antifluorite Na$_2$Se was studied in PBE, where its enthalpy of formation equals -1.07 eV atom⁻¹. Experiment gives it a formation enthalpy of -343 kJ/mol (cubic, 298 K).

hexagonal Ti$_6$Si$_2$B in #189 was studied in r2SCAN, where its enthalpy of formation equals -0.69 eV atom⁻¹.

Fe2RuCl6 in C2/m was studied in r²SCAN+rVV10, where its enthalpy of formation equals -0.98 eV atom⁻¹.

hexagonal CsFeGeO$_4$ in #173 was studied in r²SCAN+U, where its enthalpy of formation equals -1.90 eV atom⁻¹.

MnBeB in P-62m was studied in PBE, where its enthalpy of formation equals -0.44 eV atom⁻¹.

orthorhombic CrO(OH) in #19 was studied in r²SCAN+U+rVV10, where its enthalpy of formation equals -1.93 eV atom⁻¹. Measurements on Cr2O3(H2O) (phase not stated) find a formation enthalpy of -358 kcal/mol (298 K).

Within PBE, orthorhombic Li$_5$AlO$_4$ in #59 is found to have an enthalpy of formation of -2.21 eV atom⁻¹.

Within r2SCAN, BaPb2O4 in C2/m is found to have an enthalpy of formation of -1.63 eV atom⁻¹.